First-principles data

Task: estimate the LAK result for ZrCl<sub>3</sub> (P6<sub>3</sub>/mcm).
Answer: density of states within about 0.4 eV of the Fermi energy 0.226 states/eV per atom

Q: What does DFT-PBE give for Mo<sub>3</sub>TiCN<sub>3</sub> (P3m1)?
A: The density of states within about 0.4 eV of the Fermi energy is 0.457 states/eV per atom.

Task: estimate the r²SCAN+rVV10 result for MoTaSe<sub>4</sub> (P-6m2).
Answer: density of states within about 0.4 eV of the Fermi energy 0.348 states/eV per atom

Task: estimate the DFT-r2SCAN result for CrMo<sub>3</sub>N<sub>4</sub> (P-3m1) (remark: doubtful).
Answer: density of states within about 0.4 eV of the Fermi energy 0.474 states/eV per atom